Relaxed structures from a DFT study of the reaction Ti* + 2 BBr3(g) → [2 B in Ti's place, with 2 Br adsorbed]* + TiBr4(g) at a top Ti atom (originally bonded to 5 O) on bare anatase TiO2(101)

They can include metastable forms and reference structures, such as a clean host or a free molecule. Learned potentials proposed many of the starting structures, and made any amorphous part.

A slab (B2Br2O128Ti63), relaxed in r2SCAN+rVV10 with the first 48 atoms held:
195
Lattice="12.7285 0 0 -3.7716 12.1569 0 0 0 32.5" pbc="T T F"
O 11.499 0.903 6
O 6.255 2.423 6
O 1.01 3.942 6
O 8.494 5.462 6
O 3.249 6.982 6
O -1.995 8.501 6
O 5.488 10.021 6
O 0.244 11.54 6
O 8.688 0.63 6.66
O 3.443 2.15 6.66
O 10.927 3.67 6.66
O 5.682 5.189 6.66
O 0.438 6.709 6.66
O 7.922 8.229 6.66
O 2.677 9.748 6.66
O -2.568 11.268 6.66
Ti 2.732 0.33 6.878
Ti 10.216 1.849 6.878
Ti 4.971 3.369 6.878
Ti -0.273 4.889 6.878
Ti 7.211 6.408 6.878
Ti 1.966 7.928 6.878
Ti 9.45 9.448 6.878
Ti 4.205 10.967 6.878
Ti 12.449 0.203 7.408
O 1.151 1.494 7.402
Ti 7.205 1.722 7.408
O 8.635 3.014 7.402
Ti 1.96 3.242 7.408
O 3.39 4.533 7.402
Ti 9.444 4.762 7.408
O -1.854 6.053 7.402
Ti 4.199 6.281 7.408
O 5.63 7.573 7.402
Ti -1.045 7.801 7.408
O 0.385 9.092 7.402
Ti 6.439 9.32 7.408
O 7.869 10.612 7.402
Ti 1.194 10.84 7.408
O 2.624 12.132 7.402
O 10.98 1.286 8.378
O 5.735 2.806 8.378
O 0.491 4.326 8.378
O 7.974 5.845 8.378
O 2.73 7.365 8.378
O -2.515 8.884 8.378
O 4.969 10.404 8.378
O -0.276 11.924 8.378
O 2.303 2.986 9.448
O 9.784 4.51 9.445
O 4.539 6.029 9.442
O -0.706 7.552 9.449
O 7.548 1.463 9.454
O 6.784 9.072 9.454
O 1.543 10.584 9.465
O -3.704 12.107 9.466
Ti 11.413 0.966 10.315
Ti 6.146 2.499 10.323
Ti 0.891 4.02 10.32
Ti 8.382 5.553 10.318
Ti 3.123 7.065 10.315
Ti -2.116 8.596 10.32
Ti 5.379 10.115 10.324
Ti 0.126 11.625 10.298
O 4.703 1.217 10.384
O -0.547 2.743 10.377
O 6.938 4.265 10.373
O 1.688 5.785 10.378
O 9.172 7.311 10.38
O 3.927 8.826 10.379
O -1.306 10.346 10.389
O 6.174 11.862 10.384
O 2.38 0.592 10.933
O 9.852 2.113 10.927
O 4.612 3.629 10.921
O -0.634 5.15 10.924
O 6.851 6.676 10.928
O 1.607 8.19 10.938
O 9.092 9.715 10.939
Ti 8.442 0.83 11.003
Ti 3.186 2.341 10.99
Ti 10.664 3.848 10.984
Ti 5.43 5.375 10.971
Ti 0.17 6.895 10.986
Ti 7.659 8.423 10.996
Ti 2.443 9.925 11.012
O 3.849 11.228 10.951
Ti -2.811 11.453 11.067
O 7.001 1.881 11.848
O 1.752 3.39 11.839
O 9.235 4.927 11.838
O 3.988 6.444 11.834
O -1.261 7.975 11.844
O 6.215 9.476 11.848
O 12.237 0.366 11.859
O 0.982 10.995 11.855
O 10.992 3.609 12.942
O 5.751 5.126 12.927
O 0.494 6.661 12.94
O 8.769 0.565 12.978
O 3.52 2.086 12.961
O 7.996 8.19 12.964
O 2.754 9.679 13.012
O -2.485 11.214 12.994
Ti 1.295 10.771 13.722
Ti 12.623 0.082 13.816
Ti 7.341 1.621 13.819
Ti 2.08 3.129 13.808
Ti 9.575 4.685 13.798
Ti 4.294 6.166 13.774
Ti -0.936 7.742 13.801
Ti 6.57 9.263 13.821
O 5.9 0.34 13.864
O 0.665 1.847 13.882
O 8.151 3.376 13.868
O 2.889 4.893 13.852
O 10.37 6.439 13.878
O 5.116 7.942 13.882
O -0.096 9.472 13.907
O 7.368 10.988 13.873
O 11.056 1.233 14.432
O 5.823 2.75 14.407
O 0.558 4.259 14.351
Ti 6.628 4.499 14.44
O 8.05 5.797 14.385
O 2.798 7.285 14.424
O -0.185 11.876 14.449
Ti 4.382 1.474 14.497
Ti -0.883 2.971 14.469
Ti 1.341 6.009 14.451
Ti 8.846 7.558 14.488
O -2.433 8.834 14.459
Ti 3.674 8.994 14.545
O 5.055 10.336 14.493
Ti 5.864 12.116 14.525
Ti -1.589 10.57 14.684
O 10.454 4.04 15.329
O 5.21 5.552 15.304
O -0.048 7.093 15.328
O 7.416 8.616 15.349
O 8.185 0.971 15.37
O 2.982 2.532 15.358
O 2.206 10.166 15.387
O -3.059 11.642 15.384
O 4.809 1.212 16.436
O -0.457 2.728 16.409
O 6.996 4.265 16.391
O 1.635 5.656 16.37
O 9.12 7.268 16.441
O 3.904 8.672 16.544
O -1.245 10.316 16.516
O 6.262 11.847 16.47
Ti 2.452 9.891 17.141
O 9.324 2.552 17.343
Ti 5.474 5.352 17.297
Ti 0.225 6.861 17.346
Ti 8.549 0.781 17.412
O 1.911 0.98 17.393
Ti 3.316 2.248 17.402
Ti 10.768 3.807 17.373
O 4.136 4.054 17.445
O -1.207 5.572 17.354
O 5.971 7.408 17.351
Ti 7.673 8.418 17.413
O 1.121 8.576 17.423
O 8.531 10.12 17.376
Ti -2.636 11.345 17.397
O 3.405 11.554 17.532
B 4.549 7.822 17.59
O 3.92 6.494 17.75
Ti 5.555 0.62 17.945
Ti 0.314 2.189 17.914
Ti 7.74 3.72 17.91
Ti 2.463 5.204 17.856
Ti 9.939 6.731 17.924
O 1.057 10.987 18.04
Ti 7.106 11.441 18.002
O 7.059 1.878 18.134
O 1.839 3.362 18.129
O -1.259 7.927 18.087
O 12.375 0.38 18.192
O 9.279 4.899 18.156
Ti -0.398 9.7 18.374
O 6.46 9.672 18.6
O 6.489 4.78 18.722
O 1.208 6.139 18.743
O 9.554 0.226 18.827
O 4.265 1.555 18.813
O 11.737 3.121 18.774
O 8.584 7.638 18.782
O 4.357 8.589 18.82
O -1.823 10.716 18.88
B 5.319 9.376 19.317
Br 0.385 9.19 20.578
Br 5.108 10.102 21.088

A slab (B2Br2O128Ti63), relaxed in r2SCAN+rVV10 with the first 48 atoms held:
195
Lattice="12.7285 0 0 -3.7716 12.1569 0 0 0 32.5" pbc="T T F"
O 11.499 0.903 6
O 6.255 2.423 6
O 1.01 3.942 6
O 8.494 5.462 6
O 3.249 6.982 6
O -1.995 8.501 6
O 5.488 10.021 6
O 0.244 11.54 6
O 8.688 0.63 6.66
O 3.443 2.15 6.66
O 10.927 3.67 6.66
O 5.682 5.189 6.66
O 0.438 6.709 6.66
O 7.922 8.229 6.66
O 2.677 9.748 6.66
O -2.568 11.268 6.66
Ti 2.732 0.33 6.878
Ti 10.216 1.849 6.878
Ti 4.971 3.369 6.878
Ti -0.273 4.889 6.878
Ti 7.211 6.408 6.878
Ti 1.966 7.928 6.878
Ti 9.45 9.448 6.878
Ti 4.205 10.967 6.878
Ti 12.449 0.203 7.408
O 1.151 1.494 7.402
Ti 7.205 1.722 7.408
O 8.635 3.014 7.402
Ti 1.96 3.242 7.408
O 3.39 4.533 7.402
Ti 9.444 4.762 7.408
O -1.854 6.053 7.402
Ti 4.199 6.281 7.408
O 5.63 7.573 7.402
Ti -1.045 7.801 7.408
O 0.385 9.092 7.402
Ti 6.439 9.32 7.408
O 7.869 10.612 7.402
Ti 1.194 10.84 7.408
O 2.624 12.132 7.402
O 10.98 1.286 8.378
O 5.735 2.806 8.378
O 0.491 4.326 8.378
O 7.974 5.845 8.378
O 2.73 7.365 8.378
O -2.515 8.884 8.378
O 4.969 10.404 8.378
O -0.276 11.924 8.378
O 7.547 1.464 9.449
O 2.306 2.99 9.446
O 9.784 4.511 9.448
O -0.703 7.551 9.449
O -3.706 12.109 9.449
O 4.546 6.025 9.454
O 6.783 9.069 9.451
O 1.538 10.581 9.465
Ti 11.381 0.988 10.321
Ti 6.142 2.507 10.316
Ti 0.896 4.028 10.32
Ti 8.377 5.555 10.317
Ti 3.153 7.05 10.309
Ti -2.11 8.593 10.322
Ti 5.367 10.101 10.321
Ti 0.143 11.619 10.331
O 4.705 1.219 10.382
O -0.551 2.747 10.377
O 6.944 4.262 10.382
O 1.694 5.783 10.383
O 9.175 7.312 10.378
O 3.931 8.817 10.384
O -1.307 10.347 10.383
O 6.171 11.86 10.379
O 2.379 0.594 10.926
O 9.854 2.112 10.928
O 4.615 3.628 10.929
O -0.632 5.153 10.922
O 6.854 6.675 10.931
O 1.608 8.189 10.939
O 9.092 9.718 10.935
O 3.845 11.223 10.936
Ti 8.432 0.813 10.989
Ti 3.185 2.339 10.983
Ti 10.67 3.861 10.984
Ti 5.443 5.367 11.028
Ti 0.181 6.904 10.983
Ti 7.663 8.424 10.99
Ti 2.417 9.924 11.009
Ti -2.822 11.466 10.985
O 12.245 0.361 11.842
O 6.996 1.88 11.845
O 1.749 3.382 11.837
O 9.233 4.937 11.844
O 3.992 6.432 11.841
O -1.255 7.973 11.844
O 6.218 9.473 11.845
O 1 10.994 11.87
O 8.76 0.556 12.949
O 10.989 3.618 12.938
O 0.492 6.649 12.946
O 3.528 2.083 12.956
O 5.776 5.12 12.968
O 7.998 8.177 12.961
O 2.77 9.67 12.995
O -2.475 11.223 12.958
Ti 12.575 0.108 13.808
Ti 7.332 1.647 13.79
Ti 2.091 3.135 13.805
Ti 9.558 4.692 13.794
O 2.891 4.885 13.847
Ti 4.353 6.137 13.773
Ti -0.918 7.731 13.811
Ti 6.546 9.239 13.811
Ti 1.363 10.737 13.832
O 5.922 0.324 13.898
O 0.67 1.842 13.884
O 8.148 3.389 13.883
O 10.372 6.443 13.884
O 5.14 7.915 13.883
O -0.086 9.467 13.886
O 7.366 10.983 13.851
O 11.061 1.233 14.377
O 5.827 2.737 14.43
O 0.564 4.257 14.358
Ti 1.372 6.017 14.445
O 2.805 7.275 14.41
O -2.424 8.843 14.426
O -0.172 11.863 14.426
Ti 4.382 1.464 14.485
Ti -0.87 2.987 14.454
O 8.059 5.798 14.456
Ti 8.852 7.564 14.479
Ti 3.63 8.997 14.521
O 5.057 10.33 14.482
Ti -1.62 10.599 14.48
Ti 5.853 12.1 14.479
Ti 6.652 4.48 14.618
O 8.223 1.018 15.327
O 10.465 4.054 15.322
O 5.169 5.52 15.339
O -0.019 7.113 15.344
O 7.421 8.624 15.346
O 2.983 2.522 15.354
O 2.268 10.062 15.413
O -3.055 11.596 15.357
O 4.751 1.158 16.433
O -0.497 2.702 16.393
O 1.648 5.639 16.377
O 9.174 7.356 16.441
O -1.199 10.318 16.432
O 6.285 11.919 16.42
O 6.964 4.224 16.5
O 4.019 8.556 16.495
B 4.63 7.519 17.15
Ti 8.507 0.863 17.326
Ti 10.743 3.853 17.334
Ti 5.557 5.179 17.348
O 6.001 7.28 17.259
O 3.353 11.637 17.3
O 1.86 0.949 17.371
Ti 3.297 2.203 17.402
O 9.299 2.594 17.365
O -1.188 5.61 17.359
Ti 0.278 6.854 17.365
Ti 7.669 8.435 17.386
Ti 2.662 9.865 17.391
O 8.493 10.117 17.415
Ti -2.694 11.377 17.393
O 4.121 3.981 17.512
O 1.18 8.56 17.478
O 3.938 6.47 17.729
Ti 5.553 0.602 17.926
Ti 0.253 2.185 17.911
Ti 2.467 5.143 17.851
Ti 9.954 6.772 17.923
Ti -0.42 9.753 17.928
Ti 7.006 11.441 17.967
O 7.01 1.855 18.097
O 1.8 3.332 18.104
O 9.284 4.977 18.09
O -1.194 7.96 18.124
O 12.339 0.355 18.191
O 1.143 10.917 18.172
Ti 7.84 3.674 18.363
O 6.218 9.661 18.36
O 11.711 3.154 18.75
O 9.439 0.173 18.781
O 4.22 1.496 18.805
O 6.469 4.804 18.843
O 1.249 6.103 18.762
O 8.562 7.662 18.764
O 3.829 9.517 18.825
O -1.744 10.682 18.791
B 5.116 9.541 19.204
Br 8.518 3.125 20.584
Br 5.518 9.348 21.09

A slab (B2Br2O128Ti63), relaxed in r2SCAN+rVV10 with the first 48 atoms held:
195
Lattice="12.7285 0 0 -3.7716 12.1569 0 0 0 32.5" pbc="T T F"
O 11.499 0.903 6
O 6.255 2.423 6
O 1.01 3.942 6
O 8.494 5.462 6
O 3.249 6.982 6
O -1.995 8.501 6
O 5.488 10.021 6
O 0.244 11.54 6
O 8.688 0.63 6.66
O 3.443 2.15 6.66
O 10.927 3.67 6.66
O 5.682 5.189 6.66
O 0.438 6.709 6.66
O 7.922 8.229 6.66
O 2.677 9.748 6.66
O -2.568 11.268 6.66
Ti 2.732 0.33 6.878
Ti 10.216 1.849 6.878
Ti 4.971 3.369 6.878
Ti -0.273 4.889 6.878
Ti 7.211 6.408 6.878
Ti 1.966 7.928 6.878
Ti 9.45 9.448 6.878
Ti 4.205 10.967 6.878
Ti 12.449 0.203 7.408
O 1.151 1.494 7.402
Ti 7.205 1.722 7.408
O 8.635 3.014 7.402
Ti 1.96 3.242 7.408
O 3.39 4.533 7.402
Ti 9.444 4.762 7.408
O -1.854 6.053 7.402
Ti 4.199 6.281 7.408
O 5.63 7.573 7.402
Ti -1.045 7.801 7.408
O 0.385 9.092 7.402
Ti 6.439 9.32 7.408
O 7.869 10.612 7.402
Ti 1.194 10.84 7.408
O 2.624 12.132 7.402
O 10.98 1.286 8.378
O 5.735 2.806 8.378
O 0.491 4.326 8.378
O 7.974 5.845 8.378
O 2.73 7.365 8.378
O -2.515 8.884 8.378
O 4.969 10.404 8.378
O -0.276 11.924 8.378
O 2.3 2.99 9.448
O 4.538 6.029 9.439
O 6.781 9.073 9.449
O 7.552 1.463 9.457
O 9.789 4.506 9.464
O -0.702 7.549 9.451
O 1.543 10.581 9.464
O -3.71 12.111 9.45
Ti 11.382 0.993 10.32
Ti 6.149 2.504 10.323
Ti 0.888 4.024 10.318
Ti 8.414 5.528 10.312
Ti 3.125 7.061 10.314
Ti -2.116 8.587 10.322
Ti 5.378 10.112 10.322
Ti 0.128 11.628 10.301
O 4.705 1.218 10.383
O -0.549 2.746 10.386
O 6.946 4.262 10.377
O 1.687 5.785 10.38
O 9.177 7.305 10.381
O 3.924 8.827 10.376
O -1.307 10.347 10.381
O 6.17 11.864 10.383
O 2.378 0.594 10.917
O 9.856 2.11 10.946
O 4.615 3.63 10.911
O -0.632 5.152 10.938
O 6.849 6.677 10.918
O 1.607 8.189 10.949
O 9.09 9.715 10.921
Ti 8.431 0.823 11.01
Ti 3.191 2.344 10.986
Ti 5.442 5.382 10.967
Ti 0.169 6.899 10.993
Ti 7.657 8.409 10.987
Ti 2.438 9.922 11.009
O 3.848 11.227 10.958
Ti -2.825 11.458 10.989
Ti 10.682 3.849 11.07
O 12.24 0.372 11.848
O 1.744 3.39 11.842
O 3.991 6.443 11.831
O -1.261 7.968 11.844
O 6.214 9.474 11.843
O 7 1.879 11.851
O 9.236 4.931 11.856
O 0.989 10.999 11.852
O 3.52 2.094 12.946
O 5.75 5.122 12.921
O -2.493 11.218 12.944
O 8.773 0.568 12.987
O 11.002 3.608 12.991
O 0.491 6.65 12.957
O 7.995 8.191 12.951
O 2.755 9.678 13.017
Ti 1.305 10.773 13.727
Ti 12.566 0.132 13.8
Ti 7.346 1.63 13.824
Ti 2.07 3.137 13.796
Ti 9.626 4.647 13.808
Ti 4.298 6.16 13.769
Ti -0.932 7.725 13.818
Ti 6.569 9.258 13.811
O 5.912 0.333 13.869
O 0.666 1.85 13.915
O 8.162 3.373 13.878
O 2.882 4.898 13.852
O 10.382 6.428 13.894
O 5.113 7.943 13.874
O -0.098 9.472 13.87
O 7.356 10.993 13.862
O 5.828 2.75 14.4
O 0.567 4.259 14.408
Ti 6.648 4.512 14.433
O 8.048 5.802 14.374
O 2.8 7.285 14.426
O -2.437 8.835 14.419
O -0.194 11.88 14.392
O 11.065 1.223 14.474
Ti 4.389 1.478 14.476
Ti 1.344 6.015 14.473
Ti 8.84 7.539 14.472
Ti 3.67 8.987 14.542
O 5.049 10.333 14.492
Ti -1.633 10.593 14.468
Ti 5.848 12.103 14.538
Ti -0.833 2.959 14.702
O 3 2.538 15.338
O 5.219 5.559 15.296
O 7.416 8.606 15.333
O -3.05 11.615 15.331
O 8.182 0.978 15.38
O 10.441 4.055 15.381
O -0.042 7.116 15.352
O 2.19 10.149 15.409
O 4.787 1.164 16.41
O 7.004 4.268 16.383
O 1.653 5.7 16.394
O 9.14 7.28 16.429
O -1.219 10.318 16.405
O -0.484 2.737 16.523
O 3.916 8.666 16.543
O 6.217 11.814 16.476
Ti 2.497 9.89 17.162
Ti 5.483 5.344 17.29
O 5.986 7.417 17.348
O 8.516 10.119 17.337
Ti -2.702 11.422 17.34
Ti 8.54 0.792 17.422
O 1.89 0.983 17.359
Ti 3.278 2.247 17.353
O 9.326 2.541 17.386
Ti 10.809 3.78 17.403
O 4.15 4.057 17.419
O -1.183 5.577 17.405
Ti 0.25 6.835 17.392
Ti 7.686 8.417 17.4
O 1.145 8.572 17.492
O 3.395 11.54 17.544
B 4.569 7.821 17.592
O 3.944 6.496 17.762
Ti 5.526 0.625 17.938
Ti 7.749 3.727 17.904
Ti 2.494 5.201 17.864
Ti 9.941 6.72 17.913
Ti -0.489 9.76 17.927
Ti 7.075 11.419 18.002
O 12.34 0.361 18.108
O 7.037 1.874 18.111
O 1.846 3.394 18.061
O 9.264 4.919 18.136
O -1.232 7.948 18.103
O 1.056 10.955 18.096
Ti 0.37 2.17 18.37
O 6.48 9.653 18.63
O 6.49 4.773 18.719
O 9.54 0.213 18.835
O 4.245 1.568 18.778
O 1.239 6.125 18.78
O 8.605 7.647 18.773
O 4.36 8.6 18.817
O -1.792 10.696 18.765
O 11.678 3.173 18.877
B 5.332 9.365 19.334
Br 1.105 1.624 20.584
Br 5.117 10.073 21.112

A slab (B2Br2O128Ti63), relaxed in r2SCAN+rVV10 with the first 48 atoms held:
195
Lattice="12.7285 0 0 -3.7716 12.1569 0 0 0 32.5" pbc="T T F"
O 11.499 0.903 6
O 6.255 2.423 6
O 1.01 3.942 6
O 8.494 5.462 6
O 3.249 6.982 6
O -1.995 8.501 6
O 5.488 10.021 6
O 0.244 11.54 6
O 8.688 0.63 6.66
O 3.443 2.15 6.66
O 10.927 3.67 6.66
O 5.682 5.189 6.66
O 0.438 6.709 6.66
O 7.922 8.229 6.66
O 2.677 9.748 6.66
O -2.568 11.268 6.66
Ti 2.732 0.33 6.878
Ti 10.216 1.849 6.878
Ti 4.971 3.369 6.878
Ti -0.273 4.889 6.878
Ti 7.211 6.408 6.878
Ti 1.966 7.928 6.878
Ti 9.45 9.448 6.878
Ti 4.205 10.967 6.878
Ti 12.449 0.203 7.408
O 1.151 1.494 7.402
Ti 7.205 1.722 7.408
O 8.635 3.014 7.402
Ti 1.96 3.242 7.408
O 3.39 4.533 7.402
Ti 9.444 4.762 7.408
O -1.854 6.053 7.402
Ti 4.199 6.281 7.408
O 5.63 7.573 7.402
Ti -1.045 7.801 7.408
O 0.385 9.092 7.402
Ti 6.439 9.32 7.408
O 7.869 10.612 7.402
Ti 1.194 10.84 7.408
O 2.624 12.132 7.402
O 10.98 1.286 8.378
O 5.735 2.806 8.378
O 0.491 4.326 8.378
O 7.974 5.845 8.378
O 2.73 7.365 8.378
O -2.515 8.884 8.378
O 4.969 10.404 8.378
O -0.276 11.924 8.378
O 7.55 1.464 9.449
O 2.3 2.99 9.445
O 9.789 4.509 9.449
O 4.54 6.033 9.437
O 6.782 9.073 9.448
O -3.707 12.11 9.448
O -0.697 7.548 9.468
O 1.539 10.578 9.468
Ti 11.385 0.987 10.321
Ti 6.141 2.504 10.317
Ti 0.893 4.03 10.318
Ti 8.386 5.558 10.318
Ti 3.122 7.07 10.312
Ti -2.082 8.573 10.317
Ti 5.368 10.103 10.32
Ti 0.138 11.615 10.332
O 4.704 1.218 10.381
O -0.55 2.746 10.378
O 6.944 4.262 10.373
O 1.69 5.785 10.388
O 9.181 7.31 10.38
O 3.927 8.822 10.384
O -1.303 10.34 10.387
O 6.168 11.863 10.377
O 2.378 0.591 10.92
O 9.856 2.112 10.939
O 4.613 3.631 10.908
O -0.632 5.151 10.936
O 6.855 6.677 10.915
O 9.091 9.718 10.926
O 3.845 11.225 10.945
Ti 8.431 0.818 10.99
Ti 3.186 2.335 10.978
Ti 10.668 3.86 10.989
Ti 5.436 5.376 10.957
O 1.611 8.188 10.958
Ti 7.672 8.431 10.983
Ti 2.419 9.936 11.016
Ti -2.826 11.454 10.984
Ti 0.185 6.889 11.058
O 12.241 0.358 11.842
O 6.995 1.873 11.843
O 1.751 3.392 11.84
O 9.242 4.936 11.842
O 3.986 6.428 11.83
O 6.219 9.476 11.842
O -1.256 7.969 11.86
O 0.999 10.995 11.872
O 3.526 2.086 12.939
O 5.766 5.124 12.91
O 8.764 0.555 12.96
O 11.005 3.621 12.952
O 0.502 6.64 12.996
O 7.997 8.182 12.952
O 2.768 9.67 13.007
O -2.479 11.222 12.955
Ti 12.576 0.107 13.807
Ti 7.335 1.637 13.801
Ti 2.079 3.143 13.794
O 8.152 3.385 13.846
Ti 9.576 4.693 13.803
Ti 4.295 6.172 13.756
Ti -0.875 7.696 13.815
Ti 6.548 9.241 13.806
Ti 1.354 10.732 13.842
O 5.927 0.318 13.897
O 0.655 1.85 13.872
O 2.895 4.881 13.891
O 10.384 6.435 13.897
O 5.131 7.928 13.874
O -0.084 9.459 13.894
O 7.359 10.99 13.851
O 11.061 1.231 14.407
O 5.822 2.743 14.389
O 0.572 4.252 14.419
Ti 6.629 4.508 14.42
O 8.058 5.8 14.405
O 2.815 7.274 14.433
O -2.43 8.841 14.424
O -0.175 11.858 14.415
Ti 4.379 1.457 14.461
Ti -0.875 2.984 14.476
Ti 8.865 7.574 14.465
Ti 3.634 9.019 14.535
O 5.057 10.335 14.494
Ti -1.628 10.579 14.475
Ti 5.852 12.107 14.491
Ti 1.391 5.985 14.647
O 8.224 1.025 15.344
O 2.967 2.482 15.328
O 10.448 4.04 15.34
O 5.215 5.527 15.286
O 7.428 8.627 15.335
O -0.039 7.123 15.382
O 2.259 10.071 15.428
O -3.059 11.595 15.352
O 4.775 1.176 16.409
O -0.499 2.701 16.423
O 6.991 4.214 16.39
O 9.148 7.316 16.433
O -1.206 10.319 16.427
O 6.275 11.9 16.445
O 1.668 5.708 16.493
O 4.01 8.586 16.504
B 4.62 7.541 17.144
O 5.993 7.296 17.231
Ti 5.465 5.203 17.283
O 3.353 11.654 17.326
Ti 8.52 0.817 17.361
O 1.853 0.956 17.359
Ti 3.282 2.237 17.354
O 9.331 2.558 17.377
Ti 10.77 3.842 17.371
O 4.111 3.99 17.361
O -1.213 5.596 17.371
Ti 0.3 6.826 17.381
Ti 7.66 8.421 17.378
Ti 2.64 9.868 17.408
O 8.489 10.108 17.413
Ti -2.693 11.382 17.386
O 1.179 8.569 17.53
O 3.939 6.482 17.704
Ti 5.534 0.625 17.917
Ti 0.269 2.178 17.932
Ti 7.761 3.711 17.918
Ti 9.952 6.767 17.914
Ti -0.438 9.742 17.924
Ti 7.021 11.417 17.981
O 7.044 1.879 18.136
O 1.796 3.338 18.096
O 9.27 4.929 18.132
O -1.24 7.971 18.1
O 1.123 10.948 18.15
O 12.341 0.346 18.202
Ti 2.501 5.141 18.26
O 6.218 9.646 18.376
O 6.476 4.718 18.725
O 9.456 0.154 18.814
O 4.214 1.543 18.77
O 11.72 3.138 18.786
O 1.103 6.11 18.849
O 8.55 7.646 18.756
O 3.823 9.528 18.834
O -1.747 10.692 18.787
B 5.11 9.515 19.213
Br 3.469 4.87 20.441
Br 5.504 9.241 21.091

A slab (B2Br2O128Ti63), relaxed in r2SCAN+rVV10 with the first 48 atoms held:
195
Lattice="12.7285 0 0 -3.7716 12.1569 0 0 0 32.5" pbc="T T F"
O 11.499 0.903 6
O 6.255 2.423 6
O 1.01 3.942 6
O 8.494 5.462 6
O 3.249 6.982 6
O -1.995 8.501 6
O 5.488 10.021 6
O 0.244 11.54 6
O 8.688 0.63 6.66
O 3.443 2.15 6.66
O 10.927 3.67 6.66
O 5.682 5.189 6.66
O 0.438 6.709 6.66
O 7.922 8.229 6.66
O 2.677 9.748 6.66
O -2.568 11.268 6.66
Ti 2.732 0.33 6.878
Ti 10.216 1.849 6.878
Ti 4.971 3.369 6.878
Ti -0.273 4.889 6.878
Ti 7.211 6.408 6.878
Ti 1.966 7.928 6.878
Ti 9.45 9.448 6.878
Ti 4.205 10.967 6.878
Ti 12.449 0.203 7.408
O 1.151 1.494 7.402
Ti 7.205 1.722 7.408
O 8.635 3.014 7.402
Ti 1.96 3.242 7.408
O 3.39 4.533 7.402
Ti 9.444 4.762 7.408
O -1.854 6.053 7.402
Ti 4.199 6.281 7.408
O 5.63 7.573 7.402
Ti -1.045 7.801 7.408
O 0.385 9.092 7.402
Ti 6.439 9.32 7.408
O 7.869 10.612 7.402
Ti 1.194 10.84 7.408
O 2.624 12.132 7.402
O 10.98 1.286 8.378
O 5.735 2.806 8.378
O 0.491 4.326 8.378
O 7.974 5.845 8.378
O 2.73 7.365 8.378
O -2.515 8.884 8.378
O 4.969 10.404 8.378
O -0.276 11.924 8.378
O 9.789 4.513 9.446
O 4.542 6.028 9.441
O 7.547 1.468 9.453
O 2.304 2.983 9.466
O -0.703 7.548 9.456
O 6.781 9.068 9.458
O 1.537 10.583 9.464
O -3.707 12.11 9.45
Ti 11.385 0.99 10.32
Ti 6.142 2.499 10.32
Ti 0.905 4.02 10.303
Ti 8.383 5.56 10.318
Ti 3.12 7.076 10.3
Ti -2.105 8.584 10.314
Ti 5.38 10.103 10.324
Ti 0.137 11.611 10.317
O 4.698 1.219 10.388
O -0.543 2.749 10.38
O 6.936 4.265 10.371
O 1.692 5.782 10.38
O 9.176 7.309 10.389
O 3.931 8.822 10.387
O -1.313 10.346 10.379
O 6.168 11.867 10.379
O 2.376 0.592 10.943
O 9.857 2.116 10.932
O 4.612 3.626 10.93
O -0.632 5.154 10.927
O 6.853 6.674 10.939
O 1.61 8.187 10.936
O 9.089 9.716 10.928
O 3.844 11.23 10.939
Ti 8.433 0.819 10.999
Ti 3.201 2.32 11.032
Ti 10.67 3.863 10.986
Ti 5.436 5.368 10.967
Ti 0.179 6.89 11.016
Ti 7.663 8.43 11.017
Ti 2.431 9.934 11.026
Ti -2.827 11.459 10.995
O 12.239 0.371 11.843
O 6.984 1.877 11.849
O 9.231 4.921 11.835
O 3.981 6.434 11.826
O -1.253 7.975 11.845
O 1.754 3.406 11.853
O 6.223 9.492 11.85
O 0.985 11.001 11.859
O 5.738 5.114 12.935
O 8.758 0.568 12.957
O 3.519 2.091 13.012
O 11.001 3.628 12.954
O 0.499 6.653 12.97
O 7.989 8.198 12.978
O 2.744 9.681 12.988
O -2.503 11.211 12.954
Ti 4.265 6.221 13.723
Ti 12.577 0.133 13.808
Ti 7.331 1.625 13.81
Ti 2.087 3.158 13.752
O 8.126 3.393 13.846
Ti 9.573 4.712 13.796
O 10.359 6.443 13.848
Ti -0.933 7.717 13.793
O 5.114 7.943 13.847
Ti 6.564 9.23 13.832
Ti 1.318 10.73 13.796
O 5.891 0.348 13.904
O 0.655 1.886 13.871
O 2.878 4.905 13.868
O -0.101 9.459 13.901
O 7.378 10.984 13.888
O 11.055 1.243 14.408
O 0.561 4.271 14.433
Ti 6.637 4.491 14.428
O 8.045 5.809 14.385
O 2.784 7.3 14.397
O -2.445 8.847 14.416
O -0.198 11.868 14.414
O 5.825 2.74 14.497
Ti -0.882 3.006 14.486
Ti 1.349 6.01 14.546
Ti 8.842 7.567 14.54
O 5.043 10.341 14.454
Ti -1.645 10.599 14.492
Ti 5.861 12.097 14.495
Ti 4.419 1.418 14.611
Ti 3.635 9.043 14.565
O 8.198 0.989 15.335
O 10.439 4.07 15.338
O 5.181 5.582 15.3
O -0.108 7.041 15.344
O -3.004 11.719 15.336
O 2.973 2.598 15.389
O 7.4 8.588 15.374
O 2.221 10.144 15.373
O -0.542 2.699 16.443
O 7.044 4.338 16.388
O 9.275 7.273 16.426
O 3.943 8.644 16.443
O -1.276 10.318 16.428
O 6.222 11.832 16.421
O 4.629 1.11 16.546
O 1.697 5.75 16.47
Ti 5.533 5.584 17.138
Ti 3.217 2.253 17.21
O 8.618 10.179 17.242
O 9.275 2.584 17.307
Ti 0.214 6.869 17.341
O 0.982 8.604 17.254
Ti 2.415 9.922 17.328
Ti 8.549 0.766 17.361
Ti 10.751 3.841 17.384
O -1.211 5.553 17.409
O 6.575 6.925 17.407
Ti -2.731 11.389 17.392
O 1.91 1.013 17.491
O 4.105 4.114 17.513
Ti 7.688 8.478 17.48
O 3.287 11.651 17.469
B 3.792 7.989 17.658
O 3.952 6.623 17.792
Ti 7.767 3.682 17.86
Ti -0.531 9.742 17.936
O 7.077 1.874 18.039
Ti 0.233 2.18 17.959
O 1.734 3.416 18.037
Ti 9.938 6.759 17.966
Ti 7.02 11.301 17.955
Ti 2.391 5.22 18.098
O 0.981 10.959 18.106
O 12.337 0.357 18.187
Ti 5.645 0.609 18.244
O 9.202 4.909 18.207
O -1.232 7.932 18.166
O 6.466 9.579 18.263
O 3.261 8.837 18.586
B 4.808 3.618 18.711
O 6.092 4.246 18.723
O 9.503 0.186 18.772
O 4.533 2.23 18.764
O 11.672 3.123 18.808
O 1.137 6.238 18.833
O 8.737 7.783 18.838
O -1.817 10.687 18.811
Br 3.661 4.587 20.354
Br 5.996 0.19 20.574
